Computed values

Compound  Space group  Case  Functional  Remark  Result
ZrTaSnS6  Cm  -0.5% biaxial strain in the (001) plane  HSE06+D3(BJ)  -  mean density of states in a window of roughly ±0.2 eV centred on EF 0.157 states/eV per atom
MnPtGe  P63/mmc  -  r²SCAN  -  mean density of states in a window of roughly ±0.2 eV centred on EF 0.389 states/eV per atom; spin polarization ratio near the Fermi energy -3.11 %; Hill shear modulus 32.85 GPa; Young's modulus (Voigt–Reuss–Hill average) 90.77 GPa; C11 222.4 GPa; C12 154.9 GPa
BaSr4La  Amm2  -  r²SCAN  -  mean density of states in a window of roughly ±0.2 eV centred on EF 1.574 states/eV per atom
VMn2Ge  P4/mmm, #123  constrained to the VMn2Si lattice  PBEsol  -  mean density of states in a window of roughly ±0.2 eV centred on EF 0.738 states/eV per atom; mean Fermi velocity ⟨vF⟩ 2.419 10⁵ m/s; spin polarization ratio near the Fermi energy -61.24 %; maximum local spin moment 0.586 μ_B
OsRuFe2P4  Pm  -  HSE06  -  mean density of states in a window of roughly ±0.2 eV centred on EF 0.131 states/eV per atom; spin polarization ratio near the Fermi energy -29.88 %; maximum local spin moment 1.167 μ_B
La3RuSn  Fmmm, #69  constrained to the La3RuGa lattice  r²SCAN  -  mean density of states in a window of roughly ±0.2 eV centred on EF 0.893 states/eV per atom
C40 NbSi2  P6222  -1.5% biaxial strain in the (10-10) plane  LDA  -  mean density of states in a window of roughly ±0.2 eV centred on EF 0.361 states/eV per atom
MnP-type IrSi  Pnma  +4.5% uniaxial strain along [010], other dimensions held  HSE06  -  mean density of states in a window of roughly ±0.2 eV centred on EF 0.370 states/eV per atom
Mo2Ni  I4/mcm, #140  (001)-plane biaxial strain: +0.8%  PBEsol  -  mean density of states in a window of roughly ±0.2 eV centred on EF 1.052 states/eV per atom; E_strain 2.183 meV per atom; ⟨σ∥⟩ (tension positive) 3.332 GPa
Cs3In3As2  R-3m, #166  -  HSE06  doubtful: the average over energy may be far from the value at the Fermi level itself, and can even change the other way  mean density of states in a window of roughly ±0.2 eV centred on EF 0.873 states/eV per atom
Hf3Si  Pmmn, #59  constrained to the Ti3Si lattice  PBEsol  -  mean density of states in a window of roughly ±0.2 eV centred on EF 0.515 states/eV per atom
RhCo3  Imm2, #44  -  r²SCAN  -  mean density of states in a window of roughly ±0.2 eV centred on EF 0.801 states/eV per atom; mean Fermi velocity ⟨vF⟩ 3.477 10⁵ m/s; spin polarization ratio near the Fermi energy -60.55 %; maximum local spin moment 1.988 μ_B; orbital magnetic moment μL of the most magnetic species 0.090 μ_B
TaW4Cr4  I4/mmm, #139  +2% (001) biaxial strain, out-of-plane dimension fixed  PBEsol  -  mean density of states in a window of roughly ±0.2 eV centred on EF 0.562 states/eV per atom; E_strain 22.09 meV per atom; ⟨σ∥⟩ (tension positive) 12.11 GPa
TaW6Al  R-3m, #166  -  HSE06  -  mean density of states in a window of roughly ±0.2 eV centred on EF 0.460 states/eV per atom; Hill shear modulus 121.0 GPa; Young's modulus (Voigt–Reuss–Hill average) 317.8 GPa; C11 473.9 GPa; C12 212.2 GPa; C13 171.5 GPa
FePt6Ni  P4/mmm  -  WC  -  mean density of states in a window of roughly ±0.2 eV centred on EF 1.119 states/eV per atom; maximum local spin moment 3.170 μ_B
Sr6AlInO2  Fm-3m, #225  (001)-plane biaxial strain: -1.5%  r2SCAN-L  -  mean density of states in a window of roughly ±0.2 eV centred on EF 0.858 states/eV per atom
TaMoRu3Co3  P-4m2, #115  -  r2SCAN+rVV10  -  mean density of states in a window of roughly ±0.2 eV centred on EF 0.844 states/eV per atom
SnCd4Se4Te  R3m  +2.4% biaxial strain in the (0001) plane  BEEF-vdW  -  mean density of states in a window of roughly ±0.2 eV centred on EF 0.142 states/eV per atom
Ba2Pt4GeSb3  P-4m2, #115  (110)-plane biaxial strain: +1.6%  PBEsol  doubtful  mean density of states in a window of roughly ±0.2 eV centred on EF 0.577 states/eV per atom
CaVCrB6  Imm2  -  vdW-DF3-opt1  -  mean density of states in a window of roughly ±0.2 eV centred on EF 0.389 states/eV per atom
β-W-type Nb3In  -  +2% (001) biaxial strain, out-of-plane dimension fixed  HSE06  -  mean density of states in a window of roughly ±0.2 eV centred on EF 1.011 states/eV per atom; E_strain 13.92 meV per atom; ⟨σ∥⟩ (tension positive) 6.137 GPa
TaSiGe  P3112  -1.6% uniaxial strain along [0001]  r2SCAN+SOC  -  mean density of states in a window of roughly ±0.2 eV centred on EF 0.312 states/eV per atom; E_strain 5.377 meV per atom; axial stress under uniaxial loading (tensile positive) -7.394 GPa
TiAl3-type Pd3In  I4/mmm, #139  -  MS2  -  mean density of states in a window of roughly ±0.2 eV centred on EF 0.448 states/eV per atom; mean Fermi velocity ⟨vF⟩ 5.848 10⁵ m/s
Sc4SnSe3  Cmmm  -2.25% biaxial strain in the (010) plane  rMS-RPBEl  -  mean density of states in a window of roughly ±0.2 eV centred on EF 0.422 states/eV per atom
MnFe4Al3  P4/mmm, #123  under uniaxial strain of -2% in the [001] direction  r²SCAN  doubtful: it relaxed to a cell whose proportions differ from the given one's by over 8%  mean density of states in a window of roughly ±0.2 eV centred on EF 0.676 states/eV per atom; spin polarization ratio near the Fermi energy -40.21 %; maximum local spin moment 3.126 μ_B; orbital magnetic moment μL of the most magnetic species 0.012 μ_B; E_strain 0.027 meV per atom; axial stress under uniaxial loading (tensile positive) 0.324 GPa
SrCaN4  C2  at 4 GPa  M11-L  -  mean density of states in a window of roughly ±0.2 eV centred on EF 0.443 states/eV per atom
CdY2Cu2  P4/mbm  -  r2SCAN+D3(BJ)  -  mean density of states in a window of roughly ±0.2 eV centred on EF 0.827 states/eV per atom
Au3Cd  I4/mmm, #139  under uniaxial strain of -1% in the [110] direction  PBEsol  -  mean density of states in a window of roughly ±0.2 eV centred on EF 0.290 states/eV per atom; mean Fermi velocity ⟨vF⟩ 12.82 10⁵ m/s; E_strain 0.562 meV per atom; axial stress under uniaxial loading (tensile positive) -1.020 GPa
Hf2VW3  P4/mmm, #123  -  rev-vdW-DF2  -  mean density of states in a window of roughly ±0.2 eV centred on EF 1.314 states/eV per atom
KRuO3  Pm-3m, #221  -  rev-vdW-DF2  -  mean density of states in a window of roughly ±0.2 eV centred on EF 0.791 states/eV per atom
Hf2TaSi2Ge  Cmmm  -  LDA  -  mean density of states in a window of roughly ±0.2 eV centred on EF 0.482 states/eV per atom
CoPt2Cu3  Pmmm, #47  -  r²SCAN  -  mean density of states in a window of roughly ±0.2 eV centred on EF 0.489 states/eV per atom; spin polarization ratio near the Fermi energy -35.57 %; Hill shear modulus 69.68 GPa; Young's modulus (Voigt–Reuss–Hill average) 186.9 GPa; maximum local spin moment 2.191 μ_B; orbital magnetic moment μL of the most magnetic species 0.053 μ_B